r²SCAN molecular dynamics predicts that one impact of a neutral 35 eV Ar atom on p(2×2)-reconstructed clean Si(100) with buckled dimers (θ_i = 0° from the normal, aim point 0.1 Å off the topmost Si, impact parameter b = 0.10 Å (top Si) and 1.82 Å (Si, 1.4 Å deep), T_slab = 0 K, depth = 0 at the topmost host atom, positive downward) (remark: one trajectory, not a mean) has a distance of the incident particle from the nearest target atom 81.6 fs into the simulation of 3.14 Å, a distance of the incident particle from the nearest target atom 162.9 fs into the simulation of 3.20 Å, a distance of the incident particle from the nearest target atom 240 fs into the simulation of 3.19 Å, a distance of the incident particle from the nearest target atom 296.8 fs into the simulation of 3.36 Å and a distance of the incident particle from the nearest target atom 350.8 fs into the simulation of 3.97 Å.
r²SCAN molecular dynamics gives one impact of a neutral 8 eV He atom on bare W(100) (incident along the normal, on a line that passes 1.27 Å from W at the top and 1.01 Å from W 1.5 Å below the top, slab at 0 K, depths below the host's highest atom, negative above it) (remark: one trajectory, not a mean) a distance of the incident particle from the nearest target atom 19.6 fs into the simulation of 1.70 Å, a distance of the incident particle from the nearest target atom 24.9 fs into the simulation of 1.54 Å, a distance of the incident particle from the nearest target atom 34.2 fs into the simulation of 1.81 Å, a distance of the incident particle from the nearest target atom 41.9 fs into the simulation of 2.37 Å, a distance of the incident particle from the nearest target atom 49 fs into the simulation of 3.15 Å and a distance of the incident particle from the nearest target atom 55.8 fs into the simulation of 3.63 Å.